DFT results

- Mg4Zn4S7Se (space group P3m1): r²SCAN length of lattice vector a 3.926 Å, c lattice constant 25.78 Å